Compound  Symmetry  Case  Theory  Mean distance from Se to its 3 nearest neighbours [Å]  Mean distance from Te to its 3 nearest neighbours [Å]
HfS$_2$SeTeZr  Pm, #6  superlattice period 1 + 1  PBE+D3(BJ)  2.687  2.885